PBEsol run on fcc cobalt, initial space group Fmmm, No. 69 finished: density = 9.380 g/cm³, mean distance to the nearest neighbour = 2.453 Å, lattice constant a = 3.469 Å, shortest distance from Co to another atom = 2.453 Å; vs expt.: density 8.8 g/cm³ (fcc, 298 K), a = 3.544 Å (β, face-centered cubic, powder, 291 K, annealed at 793-823 K and quenched, X-ray diffraction)